Within HSE, W₃In (space group Pm3̄n) is found to have a mean atomic volume of 16.5 Å3/atom.

Within PET-OMAD-S (machine-learned potential), TiNb5Al2C4 (space group P3m1) is found to have a mean atomic volume of 13.2 Å3/atom.

Within HSE, FeRh2Sn (space group I4/mmm) is found to have a mean atomic volume of 14.9 Å3/atom.

Within PET-OMAD-S (machine-learned potential), Hg2Zn4SeTe5 (space group P3m1) is found to have a mean atomic volume of 29.1 Å3/atom.

Ru₂NiAl₃ (space group P3̄m1) (biaxial ε∥ = +4.5%, (0001) plane) was studied in vdW-DF3-opt2, where its mean atomic volume equals 13.8 Å3/atom.

Within r²SCAN, Ca4As2ClI (space group R-3m) is found to have a mean atomic volume of 28.8 Å3/atom.

Ba₂NiPdO₆ (space group P3̄m1) was studied in GGA-PBEsol, where its mean atomic volume equals 13.8 Å3/atom.

Within PET-MAD-S 1.6 (machine-learned potential), Zr2Ti3VO2 (space group Imm2) (-2.4% uniaxial strain along [010]) is found to have a mean atomic volume of 14.3 Å3/atom.

Ca₃MgAg₅La₃ (space group Imm2) was studied in r²SCAN, where its mean atomic volume equals 27.0 Å3/atom.

InGaPSb (space group P222₁) was studied in LDA, where its mean atomic volume equals 26.1 Å3/atom.

CuBO₂ (space group I4̄2d) was studied in LDA, where its mean atomic volume equals 7.8 Å3/atom.

Mg₂Pb₃ (space group R3̄m) was studied in LDA, where its mean atomic volume equals 26.1 Å3/atom.

W₂AlNi (space group Pmm2) was studied in optB86b-vdW, where its mean atomic volume equals 14.3 Å3/atom.

beta1-Cu₃Al (ε_[001] = +2%, uniaxial) was studied in HSE, where its mean atomic volume equals 12.5 Å3/atom.

Ba₂RhVO₆ (space group Fm3̄m) was studied in PET-MAD-S 1.6 (machine-learned potential), where its mean atomic volume equals 12.4 Å3/atom.

Within r²SCAN, InGaBi₂O₈ (space group P1̄) is found to have a mean atomic volume of 12.7 Å3/atom.

Within MACE-MPA-0 (machine-learned potential), Mg3Zn4O7 (space group R3m) (+3% biaxial strain in the (0001) plane) is found to have a mean atomic volume of 12.8 Å3/atom.

Within rMS-RPBEl, Ba3InO (space group Pm-3m) is found to have a mean atomic volume of 34.2 Å3/atom.

MgCdZn₂Se₄ (space group Pmm2) was studied in r²SCAN, where its mean atomic volume equals 25.0 Å3/atom.

Within HISS, VRh7 (space group Fm-3m) is found to have a mean atomic volume of 13.2 Å3/atom.

LaRu₂SiAs (space group I4mm) was studied in r²SCAN, where its mean atomic volume equals 18.2 Å3/atom.

Within HSE, Mg₂Pb₂SnS₅ (space group R3m) (under 1 GPa pressure) is found to have a mean atomic volume of 22.2 Å3/atom.

Co₄CdInGe₄ (space group C2/m) was studied in HSE, where its mean atomic volume equals 14.8 Å3/atom.

Ni2Pd7 (space group Fmmm) was studied in r2SCAN+rVV10, where its mean atomic volume equals 13.9 Å3/atom.